Relaxed structures from a DFT study of interstitial N in AlN (P63mc)

They can include metastable forms, forms that only their symmetry keeps from distorting, and reference structures, such as a clean host or a free molecule. Many lattices were held, and may come from another functional. Learned potentials proposed many of the starting structures, and made any amorphous part.

A supercell with the defect (36 Al and 37 N atoms, charge -1), relaxed in r2SCAN:
73
Lattice="-7.7678 -2.6908 -4.9789 7.7678 2.6908 -4.9789 4.6607 -8.0725 4.9789" pbc="T T T"
N -1.566 -0.903 -8.036
N 1.513 -0.893 -8.046
Al -0.02 -1.823 -7.474
Al 3.045 -1.799 -7.403
N 1.633 -4.481 -5.551
N 4.665 -4.494 -5.579
N -0.022 -1.823 -5.57
N -3.165 -1.749 -5.563
N 3.078 -1.804 -5.52
N 4.658 0.908 -5.522
Al 1.555 -6.28 -4.986
Al 4.648 -6.268 -4.966
Al 0.019 -3.62 -4.952
Al 3.139 -3.592 -4.952
Al -1.573 -0.924 -4.969
Al 1.525 -0.91 -4.961
Al 4.669 -0.906 -5.033
Al 6.2 1.798 -4.956
Al -3.365 -3.443 -4.815
N -1.85 -4.32 -4.734
N 6.226 -3.629 -3.194
N 7.816 -0.878 -3.193
N -4.649 -6.264 -3.073
N 1.572 -6.286 -3.081
N 4.655 -6.278 -3.066
N 7.745 -6.253 -3.066
N 3.145 -3.582 -3.058
N -1.571 -0.905 -3.07
N 1.547 -0.883 -3.07
N 4.673 -0.908 -3.097
N -1.524 -6.368 -3.032
N 0.094 -3.569 -3.03
N -3.262 -3.501 -2.921
Al -1.584 -4.468 -2.734
Al 6.265 -1.821 -2.695
Al -3.104 -7.184 -2.487
Al 0.029 -7.197 -2.484
Al 3.11 -7.182 -2.473
Al 6.207 -7.174 -2.477
Al 1.598 -4.493 -2.478
Al 4.697 -4.472 -2.496
Al 7.751 -4.465 -2.466
Al -0.001 -1.792 -2.487
Al 3.111 -1.785 -2.49
Al 9.322 -1.782 -2.478
Al 4.654 0.874 -2.479
Al -3.141 -1.744 -2.422
N 6.703 -2.075 -0.961
N -1.554 -4.479 -0.668
N -1.569 -9.852 -0.571
N 0.033 -7.162 -0.6
N 3.115 -7.187 -0.574
N 6.207 -7.191 -0.579
N 7.8 -4.556 -0.565
N 1.599 -4.493 -0.591
N 4.686 -4.468 -0.593
N 10.882 -4.492 -0.582
N -0.032 -1.773 -0.602
N 3.03 -1.766 -0.591
Al -1.54 -6.271 -0.097
Al 0.013 -3.59 -0.098
Al -0.031 -8.918 0.016
Al 1.569 -6.272 0.016
Al 4.663 -6.27 0.001
Al 7.763 -6.305 0.033
Al 3.132 -3.561 0.007
Al 6.248 -3.587 0.03
Al 1.49 -0.887 0.011
N 1.553 -6.274 1.918
N 4.649 -6.288 1.9
N 7.767 -6.306 1.922
Al 3.103 -7.18 2.498
Al 6.205 -7.171 2.504

A supercell with the defect (36 Al and 37 N atoms, charge -1), relaxed in HSE06:
73
Lattice="-7.7678 -2.6908 -4.9789 7.7678 2.6908 -4.9789 4.6607 -8.0725 4.9789" pbc="T T T"
N -1.566 -0.904 -8.036
N 1.512 -0.893 -8.045
Al -0.02 -1.823 -7.474
Al 3.045 -1.798 -7.403
N 1.637 -4.482 -5.553
N 4.667 -4.493 -5.579
N -0.021 -1.822 -5.57
N -3.167 -1.747 -5.564
N 3.078 -1.803 -5.519
N 4.658 0.907 -5.521
Al 1.555 -6.28 -4.987
Al 4.648 -6.267 -4.966
Al 0.026 -3.618 -4.953
Al 3.141 -3.592 -4.952
Al -1.574 -0.925 -4.969
Al 1.525 -0.91 -4.961
Al 4.67 -0.907 -5.032
Al 6.2 1.798 -4.956
Al -3.368 -3.442 -4.814
N -1.854 -4.319 -4.743
N 6.227 -3.628 -3.191
N 7.816 -0.879 -3.19
N -4.649 -6.263 -3.073
N 1.573 -6.286 -3.081
N 4.655 -6.278 -3.066
N 7.745 -6.253 -3.067
N 3.145 -3.582 -3.057
N -1.571 -0.905 -3.07
N 1.546 -0.883 -3.07
N 4.675 -0.909 -3.094
N -1.523 -6.367 -3.035
N 0.094 -3.57 -3.033
N -3.263 -3.501 -2.92
Al -1.586 -4.467 -2.74
Al 6.267 -1.822 -2.686
Al -3.103 -7.183 -2.488
Al 0.029 -7.196 -2.484
Al 3.11 -7.182 -2.473
Al 6.207 -7.175 -2.478
Al 1.598 -4.494 -2.478
Al 4.697 -4.472 -2.496
Al 7.752 -4.466 -2.467
Al -0.002 -1.793 -2.488
Al 3.11 -1.785 -2.49
Al 9.324 -1.782 -2.479
Al 4.653 0.874 -2.48
Al -3.142 -1.744 -2.421
N 6.699 -2.071 -0.945
N -1.554 -4.478 -0.669
N -1.569 -9.852 -0.571
N 0.033 -7.161 -0.6
N 3.115 -7.187 -0.574
N 6.206 -7.191 -0.579
N 7.802 -4.558 -0.567
N 1.599 -4.493 -0.59
N 4.685 -4.469 -0.593
N 10.883 -4.492 -0.582
N -0.033 -1.774 -0.602
N 3.027 -1.765 -0.591
Al -1.539 -6.269 -0.096
Al 0.012 -3.592 -0.097
Al -0.032 -8.917 0.016
Al 1.569 -6.272 0.015
Al 4.663 -6.271 0.001
Al 7.763 -6.306 0.033
Al 3.132 -3.559 0.007
Al 6.249 -3.594 0.029
Al 1.488 -0.888 0.011
N 1.553 -6.274 1.918
N 4.65 -6.287 1.9
N 7.766 -6.306 1.922
Al 3.103 -7.18 2.498
Al 6.204 -7.171 2.504

A supercell with the defect (36 Al and 37 N atoms, charge -1), relaxed in PBEsol:
73
Lattice="-7.7678 -2.6908 -4.9789 7.7678 2.6908 -4.9789 4.6607 -8.0725 4.9789" pbc="T T T"
N -1.566 -0.903 -8.034
N 1.513 -0.893 -8.045
Al -0.021 -1.825 -7.475
Al 3.043 -1.801 -7.402
N 1.635 -4.48 -5.55
N 4.666 -4.494 -5.58
N -0.022 -1.825 -5.57
N -3.167 -1.746 -5.566
N 3.077 -1.804 -5.517
N 4.658 0.908 -5.52
Al 1.554 -6.279 -4.988
Al 4.647 -6.267 -4.965
Al -1.574 -0.927 -4.971
Al 1.523 -0.91 -4.962
Al 4.669 -0.907 -5.037
Al 6.199 1.799 -4.954
Al 0.026 -3.618 -4.948
Al 3.143 -3.592 -4.95
Al -3.373 -3.439 -4.814
N -1.852 -4.319 -4.739
N 6.227 -3.629 -3.198
N 7.816 -0.878 -3.197
N -4.65 -6.265 -3.073
N 1.574 -6.286 -3.082
N 4.656 -6.277 -3.064
N 7.745 -6.252 -3.066
N 3.147 -3.582 -3.055
N -1.572 -0.905 -3.071
N 1.545 -0.882 -3.07
N 4.671 -0.908 -3.1
N -1.523 -6.368 -3.029
N 0.095 -3.57 -3.027
N -3.259 -3.503 -2.916
Al -1.585 -4.468 -2.732
Al 6.263 -1.82 -2.698
Al -3.105 -7.184 -2.489
Al 0.033 -7.198 -2.485
Al 3.111 -7.182 -2.472
Al 6.208 -7.175 -2.478
Al 1.602 -4.496 -2.477
Al 4.701 -4.471 -2.495
Al 7.749 -4.462 -2.464
Al -0.002 -1.791 -2.488
Al 3.109 -1.784 -2.493
Al 9.32 -1.781 -2.478
Al 4.653 0.873 -2.482
Al -3.14 -1.741 -2.421
N 6.7 -2.073 -0.956
N -1.553 -4.478 -0.676
N -1.569 -9.851 -0.569
N 0.037 -7.159 -0.6
N 3.116 -7.188 -0.572
N 6.206 -7.192 -0.579
N 7.8 -4.558 -0.564
N 1.603 -4.494 -0.589
N 4.687 -4.469 -0.592
N 10.882 -4.492 -0.582
N -0.035 -1.772 -0.602
N 3.026 -1.766 -0.594
Al -1.538 -6.27 -0.104
Al 0.014 -3.591 -0.105
Al -0.033 -8.915 0.017
Al 1.571 -6.272 0.019
Al 4.663 -6.271 0
Al 7.762 -6.309 0.034
Al 3.135 -3.559 0.007
Al 6.249 -3.595 0.034
Al 1.487 -0.887 0.011
N 1.552 -6.274 1.922
N 4.649 -6.288 1.899
N 7.766 -6.307 1.923
Al 3.103 -7.18 2.498
Al 6.203 -7.17 2.505

A supercell with the defect (36 Al and 37 N atoms, charge -1), relaxed in RPBE:
73
Lattice="-7.7678 -2.6908 -4.9789 7.7678 2.6908 -4.9789 4.6607 -8.0725 4.9789" pbc="T T T"
N -1.566 -0.903 -8.033
N 1.512 -0.893 -8.045
Al -0.021 -1.825 -7.474
Al 3.042 -1.802 -7.402
N 4.666 -4.494 -5.58
N -0.022 -1.825 -5.569
N -3.166 -1.747 -5.566
N 1.637 -4.479 -5.549
N 3.077 -1.804 -5.516
N 4.659 0.908 -5.519
Al 1.554 -6.279 -4.988
Al 4.647 -6.267 -4.964
Al -1.574 -0.926 -4.971
Al 1.522 -0.91 -4.962
Al 4.669 -0.906 -5.037
Al 6.2 1.8 -4.954
Al 0.025 -3.619 -4.948
Al 3.143 -3.592 -4.949
Al -3.374 -3.439 -4.814
N -1.853 -4.319 -4.739
N 6.226 -3.631 -3.201
N 7.817 -0.876 -3.199
N -4.65 -6.264 -3.073
N 1.574 -6.286 -3.082
N 4.655 -6.278 -3.063
N 7.745 -6.251 -3.065
N 3.147 -3.581 -3.055
N -1.572 -0.905 -3.071
N 1.546 -0.882 -3.069
N 4.671 -0.908 -3.099
N -1.523 -6.368 -3.026
N 0.095 -3.57 -3.024
N -3.26 -3.503 -2.913
Al -1.584 -4.468 -2.727
Al 6.263 -1.82 -2.705
Al -3.106 -7.185 -2.489
Al 0.033 -7.199 -2.485
Al 3.111 -7.182 -2.472
Al 6.208 -7.174 -2.478
Al 1.603 -4.496 -2.477
Al 4.7 -4.472 -2.495
Al 7.748 -4.461 -2.464
Al -0.002 -1.79 -2.489
Al 3.109 -1.784 -2.493
Al 9.319 -1.78 -2.477
Al 4.653 0.873 -2.482
Al -3.141 -1.739 -2.42
N 6.707 -2.077 -0.966
N -1.553 -4.478 -0.675
N -1.569 -9.851 -0.569
N 0.038 -7.16 -0.6
N 3.116 -7.188 -0.572
N 6.206 -7.192 -0.579
N 7.8 -4.559 -0.563
N 1.604 -4.495 -0.589
N 4.687 -4.469 -0.591
N 10.882 -4.492 -0.582
N -0.035 -1.771 -0.602
N 3.026 -1.767 -0.594
Al -1.538 -6.271 -0.105
Al 0.015 -3.591 -0.106
Al -0.032 -8.915 0.017
Al 1.571 -6.272 0.019
Al 4.663 -6.271 0
Al 7.761 -6.309 0.035
Al 3.135 -3.559 0.006
Al 6.249 -3.593 0.033
Al 1.487 -0.887 0.011
N 1.552 -6.273 1.922
N 4.648 -6.288 1.899
N 7.766 -6.307 1.923
Al 3.102 -7.18 2.498
Al 6.203 -7.17 2.506
